{"formula": "bare Cu(111)", "case": "surface Cu atom (bonded to 9 Cu, and to In of the adsorbate; level with the adsorbate-free surface's top heavy atom; one of 3 alike) beside intact adsorbed (3-dimethylaminopropyl)dimethylindium, coverage 1.14 per nm²", "xc": "PBEsol ΔSCF on r2SCAN+rVV10 geometries", "remark": "its lab check passed, but had no case like this; partly dissociated, with a bond stretched by over 18%; at best metastable, as a reacted form is lower", "binding energy of the Cu 2p3/2 photoemission line (zero at the Fermi level, calibrated using one measured line) [eV]": 932.64, "E_B(Cu 2p3/2) − E_B(substrate Cu 2p3/2) [eV]": -0.17}